Simulation summary

With DFT-r2SCAN, we obtain for ordered AlP0.4As0.6 in I-4m2 (biaxially strained by +1% in the (110) plane) a lattice parameter along the a axis of 3.961 angstrom, a length of lattice vector c of 28.23 angstrom, a crystallographic density Dx of 3.162 g/cm³, a ⟨dNN⟩ of 2.427 angstrom, a shortest Al–neighbor distance in the first coordination shell of 2.399 angstrom and a longest Al–X distance (X = first-shell neighbor) of 2.455 angstrom.
With DFT-PBEsol, we obtain for AlAg2Ti in Fm-3m a DOS within ~0.2 eV of EF of 0.555 states/eV per atom, a Fermi velocity averaged over the Fermi surface of 4.101 10⁵ m/s, a Hill-averaged shear modulus GH of 32.34 GPa, a VRH Young's modulus of 89.60 GPa, an elastic stiffness coefficient c11 of 137.9 GPa and an elastic stiffness coefficient c12 of 126.2 GPa.
Calculations on BiTeS2 in C2 with rVV10 yield a calculated energy band gap of 0.32 eV.
With DFT-PBEsol, we obtain for PbTi8Ge3 in Imm2 a calculated energy band gap of 0.00 eV.
With PET-OMat-S (machine-learned potential), we obtain for Ca2LiNaAsP in Pm (superlattice, 2/2 stacking) a bulk modulus B of 36 GPa.
With DFT-r2SCAN, we obtain for MnNiIrPt in Pmmm a DOS within ~0.2 eV of EF of 0.903 states/eV per atom, a Fermi velocity averaged over the Fermi surface of 3.318 10⁵ m/s, a spin polarization P close to the Fermi level of 33.56 % and a maximum spin magnetic moment on a single atom of 3.626 Bohr magnetons.
With HSE12s, we obtain for Al8Ag2RhTi in P422 (at the lattice parameters of TiRhCu2Al8) a DOS within ~0.4 eV of EF of 0.372 states/eV per atom.
With DFT-r2SCAN, we obtain for RuCuNiPt in Pmmm a crystallographic density Dx of 13.60 g/cm³, a ⟨dNN⟩ of 2.585 angstrom, an average distance between Cu and its 12 nearest neighbours of 2.628 angstrom and an average distance between Ru and its 12 nearest neighbours of 2.628 angstrom.